Computed values

Compound  Space group  System  Method  Remark  Result
SrNiF4  -  (010) film, about 7 Å thick (on the ordered crystal's own axes), with Cl for the outermost F  HSE  -  magnetic moment per atom 0.3 μ_B/atom
hafnium zirconium titanium nitride (Hf2ZrTi5N8)  R3m  -  SOGGA  doubtful: it includes the strain energy of another functional's geometry  ΔEf -1.9 eV per atom
yttrium copper oxide (YCuO3)  Pbcm  -  SCAN+rVV10  doubtful: it includes the strain energy of another functional's geometry  ΔEf -2.4 eV per atom
gold indium antimonide (Au3InSb2)  I4/mmm  (110) facet, d_slab = 5.6 Å  r2SCAN+SOC  doubtful: it includes the strain energy of another functional's geometry  surface formation energy 0.5 J m-2
Y2Hf4C3N3  P2/m  -  r²SCAN  -  mean bond length at the Y site for 6-fold coordination 2.457 Å
Co2Ni3Al3  Amm2  -  DFT-LDA  doubtful: it includes the strain energy of another functional's geometry  Co5Al3–Ni5Al3 mixing energy (Cmmm endmembers as reference) 24.46 meV atom⁻¹
NbCo4Ni  F-43m  neutral Nb-on-Ni antisite, 24-atom cell  HISS  -  DOS within ~0.4 eV of EF 0.336 states/eV per atom; spin polarization near EF 3.93 %; maximum spin magnetic moment on a single atom 2.112 μ_B
delafossite LaCuO2  R-3m  Bi substituting for Cu, 1 in 8  DD-RSH-CAM  -  total magnetization of the cell 2 μ_B
Sr3Ru4Sn4  I-42m  neutral Sr interstitial, 33-atom cell, from the pure elements  HSE  doubtful: it includes the strain energy of another functional's geometry  defect formation enthalpy ΔHf 2.5 eV
α-molybdenum ditelluride  -  -  PBEsol+DMFT  -  largest paramagnetic-state d-shell local moment at long times 0.058 μ_B; max. d-shell μ_inst 1.785 μ_B
niobium vanadium phosphide (NbVP)  P31m  Vac_Nb^×, 27-atom supercell, elemental reference states  HSE  doubtful: it includes the strain energy of another functional's geometry  defect formation enthalpy ΔHf 3.4 eV
Sn2Si7C  R3m  -  r²SCAN  -  V/N 21 Å^3/atom
palladium selenide (Pd2Se3)  -  Pd_Se^× (3-fold site) in a sheet, 20-atom host supercell  HLE16  -  ionization potential (IP) 6.4 eV
lanthanum titanium selenide (La2Ti13Se12)  P1  middle pair  HSE  -  DOS within ~0.4 eV of EF 0.510 states/eV per atom
Cs2TlTiBr6  I4/mmm  Cl substituting for Br, 1 in 18  HSE  -  substitutional energy -0.4 eV
zirconium zinc oxide (Zr3Zn2O)  P4132  (001) facet, d_slab = 7.2 Å  HSE  -  DOS within ~0.2 eV of EF 0.506 states/eV per atom